According to PET-MAD-S 1.6 (machine-learned potential), AsGa6P2Sb3 [No. 156] has a G_Hill of 36.75 GPa, a Hill Young's modulus E_H of 91.42 GPa, a C11 of 111.6 GPa, a C12 of 34.70 GPa, a C13 of 28.86 GPa and a C33 of 127.6 GPa.